r²SCAN+rVV10 gives ReAsS (Pmn21) a volume of 16.3 Å³/atom.
r²SCAN gives MgN3TaTi (P63mc) a G of 185 GPa and a Young's modulus E of 449 GPa.
r²SCAN predicts that the (131) surface of SrLu2O4 (Cmcm) has a surface energy per unit area of 1.19 J/m^2.
r²SCAN+rVV10 predicts that In2Sn (P-3m1) has a spin polarization P of the electric current (P < 0 for minority spin) of 0.00 %, an rms Fermi velocity of 14.70 10⁵ m/s, a smallest unscreened plasma frequency for any polarisation direction of 9.74 eV, a ρλ product of 7.3 10⁻¹⁶ Ω m², a resistivity–mean free path product along the most favorable axis of 7.0 10⁻¹⁶ Ω m² and a (ρλ)_max (worst axis) of 7.9 10⁻¹⁶ Ω m².
phonons alone in r²SCAN, at 300 K predicts that AgHfMg2Rh2 (P4/mmm) has an electronic mean free path ℓ at T = 300 K calculated with r²SCAN of 15.5 nm.
HSE predicts that BiHf2O7Y (Cc) has a calculated bandgap of 5.02 eV.
r²SCAN predicts that the (1 1 0) facet of MgNOTi (P4/mmm) has a work function Φ of 2.12 eV.
Boltzmann equation in r²SCAN+rVV10, with Ni's mass set to 140 gives Cl2NiSe2W (P3m1) (temperature: 300, mass of: Ni, mass: 140.0) (remark: without scattering by spins) a directionally averaged κL at 300 K from the r2SCAN phonon BTE with one element's mass altered of 18.97 W m-1 K-1, a r2SCAN Boltzmann-transport lattice thermal conductivity κl along the best-conducting direction at 300 K after mass substitution on one element of 28.15 W m-1 K-1, a κ_lat along the lowest-conductivity axis (T = 300 K, BTE, r²SCAN, mass of one atomic species changed) of 0.63 W m-1 K-1, a lattice thermal conductivity anisotropy κ_max/κ_min at 300 K with one element's mass changed (BTE, r2SCAN) of 44.58, an isotopically pure average lattice thermal conductivity at 300 K (r2SCAN, BTE, one element's mass changed) of 20.11 W m-1 K-1 and a lattice thermal conductivity along the a axis at 300 K from the Boltzmann transport equation in r2SCAN with the atomic mass of one element changed of 28.15 W m-1 K-1.
HSE06, of the electrons alone, at long wavelengths predicts that AgBa2LaO12Ti4 (I4/mmm) has a birefringence δ of 0.029 and a refractive index of 2.358.
r²SCAN with independent particles and HSE06's gap, where absorption reaches 1 per μm gives BiLaO10Tc2 (P1) an optical absorption edge taken at α = 1 μm⁻¹ of 3.24 eV.
r²SCAN predicts that Nd4Cd15S21 (Cm) has a volume of 26.3 Å³/atom.
r²SCAN gives C3Mo2Nb2 (I4/mmm) a calculated bandgap of 0.00 eV.
r²SCAN gives AsCu3S3 (P213) a ΔEf of -0.22 eV atom⁻¹. Experiment gives AsCu3S3 (phase not stated) a formation enthalpy of -163.9 kJ/mol, or -0.2427 eV/atom (298 K, EMF).
r²SCAN+rVV10 gives the (1 1 2) facet of AgBr4Cl2Cs2Ga (I4/mmm) an ionization potential of 6.20 eV.
derived from AMSET without the carriers' screening of phonons (r²SCAN's bands fitted to HSE06's, with spin-orbit coupling), and from the phonons' Boltzmann equation (r²SCAN+rVV10) gives YCo4Sn3Sb9 (R3) (temperature: 300, bands: hse06, carriers: electrons, doping: 19) a maximum n-type thermoelectric figure of merit at 300 K using the computed κL of 0.71.
r²SCAN+rVV10 predicts that the (1 0 1) facet of S7Tm5 (C2/m) has a work function Φ of 3.94 eV.